{"formula": "CaPbS2", "sg": "R-3m", "xc": "GGA-PBEsol", "volume [Å³ per atom]": 24.2}
{"formula": "VW3", "sg": "Fm-3m", "xc": "MACE-MPA-0 (machine-learned potential)", "volume [Å³ per atom]": 15.5}